DFT results

Compound; Symmetry; System; Functional; Remark; Result; experiment
10^18.95 cm⁻³ Be-doped GaP from growth at 1000 °C and anion share 0; -; -; our DFT code (r2SCAN); -; "log10 of the hole concentration in cm⁻³ 18.95; acceptor ionisation energy 0.0392 eV; compensating charge density (log10 of the value in cm⁻³) 13.76; thermodynamic supersaturation -0.341 eV"; -
Na7Lu8PdS16; Cm; -; r2SCAN meta-GGA; -; "theoretical density 5.24 g cm⁻³; energy relative to competing phases 44 meV atom⁻¹; cohesive energy 4.92 eV per atom"; -
Hf2Ti2NbSn3; C2/m; -; DFT-LDA; -; atomic volume 19.1 Å3/atom; -
intermetallic PtBi₂; P3̄m1; -; r2SCAN meta-GGA; -; "theoretical density 12.32 g cm⁻³; energy relative to competing phases 54 meV atom⁻¹; cohesive energy 3.64 eV per atom; Fermi-level density of states 0.58 per eV per atom"; PtBi2 (pyrite, Pa-3): density = 13.526 g/cm³ (298 K)
CuGaSe₂ grown in a hydrogen ambient (10^−2 bar, 950 °C, anion share 1, Cu share 1) with Zn at a doping level of 10^16 cm⁻³ and given a post-growth anneal at 400 °C; -; -; VASP (PBEsol); -; thermodynamic supersaturation -1.45 eV; -
cesium thorium iodide Cs₂ThI₆; Fm3̄m; -; r2SCAN+rVV10; -; atomic volume 47.3 Å3/atom; -
In2O3: In2O3 with 1 Ga, 1 Sn and 1 H added, and 2 In and 1 O removed, in charge state +2, structure 77e9ba; -; -; our DFT code (PBEsol); -; total energy change from the initial state -0.32 eV; -
LaGaGe; I41md; (101) surface; r2SCAN meta-GGA; -; γ_surf 1.02 J/m2; -
Cu (substrate)/Co₁/Ni₃/Co₁/Rh₁/Cu₁/Zn₁ heterostructure strained by +2%; -; -; Quantum ESPRESSO (ultrasoft); -; work function Φ 4.71 eV; -
thallium vanadium oxide TlVO₃; Pbcm; -; HSE06 hybrid DFT; -; calculated min. direct gap 3.92 eV; -
ZrO2: monoclinic ZrO2 with 1 C and 2 Y added, and 2 Zr removed, structure e88b20; -; -; our DFT code (PBEsol); -; total energy change from the initial state -0.45 eV; -
beryllium indium gallium telluride BeInGaTe₄; I4̄; -; r2SCAN+rVV10; -; atomic volume 30.1 Å3/atom; -
tetragonal MgF₂; -; -; r2SCAN meta-GGA; -; "STH binding energy 1.42 eV; self-trapped hole level depth 3.50 eV"; -
Na3 O1 S3 V1; R3m; -; r2SCAN meta-GGA; -; magnetization M 0.00 μ_B/atom; -
cesium sulfide Cs₄S₇; P1; -; r2SCAN+rVV10; -; magnetization M 0.00 μ_B/atom; -
Ga2Ti2V2N3; P-3m1; -; r2SCAN meta-GGA; the magnetic order is undecided; magnetization M 0.00 μ_B/atom; -
N1 Nb2 Si1 V1; Cmcm; -; r2SCAN meta-GGA; -; formation energy -0.89 eV per atom; -
Zr3AlC2 MAX phase; P63/mmc; -; DFT (PBEsol); -; formation energy -0.80 eV per atom; -
cubic double perovskite Sr₂AlSbO₆; -; -; r2SCAN+rVV10; -; "theoretical density 5.99 g cm⁻³; energy relative to competing phases -53 meV atom⁻¹; cohesive energy 5.62 eV per atom"; -
GaN with 32% AlN, doped with 10^15.5 cm⁻³ Zn, grown at 800 °C with anion share 0.9 and 10^−6 bar of hydrogen; -; -; VASP (PBEsol with hybrid band edges); hydrogen from H2 or its compound with the anion, whichever gives it the lower chemical potential; acceptor ionisation energy 1.02 eV; -
Ta2B; I4/mcm; (112) surface; r2SCAN meta-GGA; -; γ_surf 3.40 J/m2; -
CsCl-type VTc; -; (110)-oriented surface; DFT (PBE); -; γ_surf 2.95 J/m2; -
CsThRe4P4; P4/mmm; -; DFT (PBE); -; "theoretical density 9.78 g cm⁻³; energy relative to competing phases 105 meV atom⁻¹; cohesive energy 5.70 eV per atom; Fermi-level density of states 0.35 per eV per atom"; -
intermetallic HfPd₂Cu; P4/mmm; -; r2SCAN meta-GGA; -; formation energy -0.48 eV per atom; -